Crystal  Space group  Case  Method  Computed energy gap [eV]
hexagonal C₆N₆O₃  P6₃/m  under an applied pressure of 4 GPa  r2SCAN+D3(BJ)  2.16